Computed values

* non-crystalline In-Zn oxide of metal composition In:Zn = 5:1, In atom (bonded to 6 O at 2.13 to 2.30 Å), defect-free, melt-quenched sample 5: r2SCAN with semicore states (remark: such values missed their lab check, which had only other elements; a learned potential made the glass) indium-115 quadrupolar coupling C_Q 153 MHz
* amorphous In-Ga-Zn oxide (In:Ga:Zn = 2:1:1), In atom (bonded to 6 O; 3.32 Å from the defect) at an O vacancy with one H 2.6 Å away (charge -1; as H on metal; the missing O was bonded to 3 In; the metals nearest to the vacant site are In at 1.7 Å, In at 1.8 Å, In at 2.3 Å, In at 3.1 Å and Ga at 3.4 Å): LAK on r2SCAN geometries (remark: such values missed their lab check, which had only other elements; a learned potential made the glass; it may ionize in a larger cell; metals trap two of the electrons, and in HSE06 such forms are almost never as stable as charge +1) indium-115 quadrupolar coupling C_Q 218 MHz
* amorphous In-Ga-Zn oxide (In:Ga:Zn = 4:1:1), In atom (bonded to 5 O; 3.48 Å from the defect) at an O vacancy (charge +2; the missing O was bonded to 2 In and 1 Ga; nearest metals Ga at 2.2 Å, In at 2.3 Å, In at 2.4 Å, Zn at 3.0 Å and In at 3.0 Å): HSE06 on r2SCAN geometries (remark: such values missed their lab check, which had only other elements; a learned potential made the glass; includes a lasting rearrangement of the glass; the sign means little, as η is near 1) indium-115 quadrupolar coupling C_Q -159 MHz
* amorphous In$_{2}$O$_{3}$, In atom (bonded to 5 O; to 6 O without the defect; 3.42 Å from the defect) at interstitial H (charge -1; as a hydroxyl; nearest metals In at 2.5 Å, In at 2.7 Å, In at 2.8 Å, In at 2.9 Å and In at 2.9 Å): HSE06 on r2SCAN geometries (remark: such values missed their lab check, which had only other elements; a learned potential made the glass; it may ionize in a larger cell; metals trap two of the electrons, and in HSE06 such forms are almost never as stable as charge +1; includes a lasting rearrangement of the glass; the sign means little, as η is near 1) indium-115 quadrupolar coupling C_Q -194 MHz
* amorphous In-Ga-Zn oxide (In:Ga:Zn = 1:1:4), In atom (bonded to 4 O and 1 H; to 4 O without the defect; 2.06 Å from the defect) at interstitial H (charge -1; as H on metal; nearest metals In at 1.8 Å, In at 2.1 Å, Zn at 2.2 Å, Zn at 2.4 Å and Zn at 3.2 Å): LAK on r2SCAN geometries (remark: such values missed their lab check, which had only other elements; a learned potential made the glass; usually not the lowest form at this charge) indium-115 quadrupolar coupling C_Q -138 MHz
* amorphous In-Zn oxide (In:Zn = 2:1), In atom (bonded to 6 O; 3.94 Å from the defect) at an O vacancy holding one H (charge -1; as H on metal; the missing O was bonded to 3 In and 1 Zn; nearest metals In at 1.8 Å, In at 2.3 Å, Zn at 2.7 Å, In at 3.7 Å and In at 3.8 Å): HSE06 on r2SCAN geometries (remark: such values missed their lab check, which had only other elements; a learned potential made the glass; it may ionize in a larger cell; metals trap two of the electrons, and in HSE06 such forms are almost never as stable as charge +1) indium-115 quadrupolar coupling C_Q 145 MHz
* non-crystalline In-Ga oxide of metal composition In:Ga = 2:1, In atom (bonded to 5 O; to 6 O without the defect; 2.71 Å from the defect) at an O vacancy holding two H (charge +2; as one H on metal and a hydroxyl; the missing O was bonded to 2 In and 2 Ga; nearest metals Ga at 1.8 Å, Ga at 1.9 Å, In at 2.7 Å, In at 3.2 Å and Ga at 3.5 Å): HSE06 on r2SCAN geometries (remark: such values missed their lab check, which had only other elements; a learned potential made the glass; includes a lasting rearrangement of the glass; the sign means little, as η is near 1) indium-115 quadrupolar coupling C_Q -212 MHz
* non-crystalline In-Ga oxide of metal composition In:Ga = 1:1, In atom (bonded to 5 O; 3.74 Å from the defect) at interstitial H (charge +1; as a hydroxyl; nearest metals Ga at 2.3 Å, Ga at 2.5 Å, In at 2.7 Å, In at 2.8 Å and Ga at 3.3 Å): HSE06 on r2SCAN geometries (remark: such values missed their lab check, which had only other elements; a learned potential made the glass; includes a lasting rearrangement of the glass; the sign means little, as η is near 1) indium-115 quadrupolar coupling C_Q 136 MHz
* amorphous In-Zn oxide (In:Zn = 1:1), In atom (bonded to 6 O at 2.14 to 2.45 Å), defect-free, quenched sample 7: r2SCAN with semicore states (remark: such values missed their lab check, which had only other elements; a learned potential made the glass) indium-115 quadrupolar coupling C_Q 159 MHz
* amorphous In-Ga-Zn oxide (In:Ga:Zn = 2:1:3), In atom (bonded to 6 O; 2.66 Å from the defect) at interstitial H (charge +1; as a hydroxyl; nearest metals Zn at 2.4 Å, Zn at 2.4 Å, In at 2.5 Å, In at 2.6 Å and In at 2.7 Å): HSE06 on r2SCAN geometries (remark: such values missed their lab check, which had only other elements; a learned potential made the glass) indium-115 quadrupolar coupling C_Q -158 MHz
* amorphous indium gallium zinc oxide with an atomic ratio of In:Ga:Zn = 1:2:1, In atom (with a share of the trapped electrons; neighbours O at 2.06, 2.14, 2.26 and 2.35 Å; nearest metal Ga at 2.60 Å; 3.8 Å from the defect) at interstitial H (charge -1; as a hydroxyl; nearest metals Zn at 2.3 Å, Zn at 2.4 Å, Zn at 2.6 Å, Ga at 2.8 Å and Ga at 3.5 Å): LAK on r2SCAN geometries (remark: such values missed their lab check, which had only other elements; a learned potential made the glass; metals trap two of the electrons, and in HSE06 such forms are almost never as stable as charge +1; includes a lasting rearrangement of the glass) indium-115 quadrupolar coupling C_Q -373 MHz, electric field gradient asymmetry parameter 0.58
* amorphous In-Ga oxide (In:Ga = 3:1), In atom (bonded to 6 O; 3.18 Å from the defect) at interstitial H (charge -1; as a hydroxyl; nearest metals In at 2.5 Å, In at 2.5 Å, In at 2.6 Å, In at 2.8 Å and In at 3.2 Å): LAK on r2SCAN geometries (remark: such values missed their lab check, which had only other elements; a learned potential made the glass; metals trap two of the electrons, and in HSE06 such forms are almost never as stable as charge +1; includes a lasting rearrangement of the glass) indium-115 quadrupolar coupling C_Q 202 MHz
* non-crystalline In-Ga oxide of metal composition In:Ga = 1:2, In atom (bonded to 6 O; to 5 O without the defect; 2.01 Å from the defect) at an O vacancy with two H 3.5 and 4.1 Å away (charge 0; as two H on metals; the missing O was bonded to 1 In and 2 Ga; the metals nearest to the vacant site are Ga at 2.0 Å, In at 2.0 Å, Ga at 2.3 Å, In at 3.0 Å and In at 3.5 Å): r²SCAN (remark: such values missed their lab check, which had only other elements; a learned potential made the glass) indium-115 quadrupolar coupling C_Q -259 MHz, electric field gradient asymmetry parameter 0.43
* amorphous indium gallium zinc oxide with an atomic ratio of In:Ga:Zn = 2:3:1, In atom (bonded to 6 O at 2.08 to 2.41 Å) (the lower in coupling of 2 such), defect-free, melt-quenched sample 5: r2SCAN with semicore states (remark: such values missed their lab check, which had only other elements; a learned potential made the glass) indium-115 quadrupolar coupling C_Q -260 MHz
* amorphous In-Ga-Zn oxide (In:Ga:Zn = 10:1:1), In atom (neighbours O at 2.05, 2.07, 2.09, 2.18 and 2.42 Å; nearest metal In at 3.17 Å; 3.77 Å from the defect) at interstitial H (charge +1; as a hydroxyl; nearest metals In at 2.8 Å, Zn at 2.8 Å, In at 2.9 Å, Ga at 3.4 Å and In at 3.7 Å): LAK on r2SCAN geometries (remark: such values missed their lab check, which had only other elements; a learned potential made the glass; includes a lasting rearrangement of the glass) indium-115 quadrupolar coupling C_Q -155 MHz, electric field gradient asymmetry parameter 0.89
* amorphous indium gallium zinc oxide with an atomic ratio of In:Ga:Zn = 5:1:3, In atom (bonded to 5 O; 2.81 Å from the defect) at interstitial H (charge -1; as a hydroxyl; nearest metals Zn at 2.5 Å, Zn at 2.8 Å, In at 2.8 Å, In at 2.8 Å and Zn at 2.8 Å): LAK on r2SCAN geometries (remark: such values missed their lab check, which had only other elements; a learned potential made the glass; it may ionize in a larger cell; metals trap two of the electrons, and in HSE06 such forms are almost never as stable as charge +1; includes a lasting rearrangement of the glass) indium-115 quadrupolar coupling C_Q -249 MHz
* amorphous indium gallium zinc oxide with an atomic ratio of In:Ga:Zn = 5:1:6, In atom (bonded to 6 O; 3.81 Å from the defect) at an O vacancy holding one H (charge +1; as H on metal; the missing O was bonded to 3 In; nearest metals In at 2.1 Å, In at 2.3 Å, In at 2.5 Å, Zn at 3.4 Å and In at 3.5 Å): LAK on r2SCAN geometries (remark: such values missed their lab check, which had only other elements; a learned potential made the glass) indium-115 quadrupolar coupling C_Q 215 MHz
* amorphous indium gallium zinc oxide with an atomic ratio of In:Ga:Zn = 3:1:1, In atom (bonded to 5 O and 1 H; to 6 O without the defect; 2.28 Å from the defect) at an O vacancy with one H 3.6 Å away (charge -1; as H on metal; the missing O was bonded to 3 In; the metals nearest to the vacant site are Ga at 1.7 Å, In at 1.7 Å, In at 2.3 Å, In at 3.1 Å and In at 3.1 Å): LAK on r2SCAN geometries (remark: such values missed their lab check, which had only other elements; a learned potential made the glass; it may ionize in a larger cell; metals trap two of the electrons, and in HSE06 such forms are almost never as stable as charge +1) indium-115 quadrupolar coupling C_Q -318 MHz
* amorphous In-Zn oxide (In:Zn = 1:2), In atom (bonded to 4 O; to 5 O without the defect; 2.75 Å from the defect) at an O vacancy holding one H (charge +1; as H on metal; the missing O was bonded to 2 In and 2 Zn; nearest metals Zn at 1.9 Å, In at 2.3 Å, Zn at 2.6 Å, In at 2.7 Å and Zn at 3.1 Å): LAK on r2SCAN geometries (remark: such values missed their lab check, which had only other elements; a learned potential made the glass) indium-115 quadrupolar coupling C_Q -105 MHz
* amorphous In-Ga-Zn oxide (In:Ga:Zn = 1:4:1), In atom (bonded to 5 O; 3.09 Å from the defect) at interstitial H (charge -1; as H on metal; nearest metals Ga at 1.6 Å, Zn at 1.8 Å, Ga at 2.8 Å, Ga at 2.9 Å and In at 3.1 Å): HSE06 on r2SCAN geometries (remark: such values missed their lab check, which had only other elements; a learned potential made the glass; usually not the lowest form at this charge; includes a lasting rearrangement of the glass; the sign means little, as η is near 1) indium-115 quadrupolar coupling C_Q -138 MHz
* amorphous indium gallium zinc oxide with an atomic ratio of In:Ga:Zn = 3:2:1, In atom (with a share of the trapped electrons; neighbours O at 2.27, 2.29, 2.31 and 2.42 Å; nearest metal Ga at 2.85 Å; 1.67 Å from the defect) at an O vacancy holding one H (charge -1; as H on metal; the missing O was bonded to 1 In, 1 Ga and 1 Zn; nearest metals In at 1.7 Å, Ga at 1.8 Å, Ga at 2.7 Å, Ga at 3.1 Å and In at 3.7 Å): HSE06 on r2SCAN geometries (remark: such values missed their lab check, which had only other elements; a learned potential made the glass; metals trap two of the electrons, and in HSE06 such forms are almost never as stable as charge +1; includes a lasting rearrangement of the glass) indium-115 quadrupolar coupling C_Q -256 MHz, electric field gradient asymmetry parameter 0.22
* amorphous InGaZnO4 of low density (5.53 g/cm³), In atom (bonded to 5 O and 1 H; to 6 O without the defect; 2.10 Å from the defect) at an O vacancy with one H 2.6 Å away (charge -1; as H on metal; the missing O was bonded to 2 In and 1 Zn; the metals nearest to the vacant site are In at 1.5 Å, In at 1.9 Å, Zn at 3.3 Å, Zn at 3.4 Å and Zn at 3.5 Å): r²SCAN (remark: such values missed their lab check, which had only other elements; a learned potential made the glass; the structure isn't a minimum in HSE06; metals trap two of the electrons, and in HSE06 such forms are almost never as stable as charge +1) indium-115 quadrupolar coupling C_Q 147 MHz, electric field gradient asymmetry parameter 0.84
* non-crystalline In-Zn oxide of metal composition In:Zn = 1:3, In atom (bonded to 5 O; to 6 O without the defect; 2.57 Å from the defect) at an O vacancy (charge 0; the missing O was bonded to 1 In and 3 Zn; nearest metals Zn at 1.6 Å, Zn at 1.8 Å, Zn at 1.8 Å, In at 2.6 Å and Zn at 3.1 Å): HSE06 on r2SCAN geometries (remark: such values missed their lab check, which had only other elements; a learned potential made the glass) indium-115 quadrupolar coupling C_Q 156 MHz